Simulation summary

With GGA-PBE, we obtain for PtPdGe2 (Pmn21) a cell volume per atom of 16.7 Å^3/atom.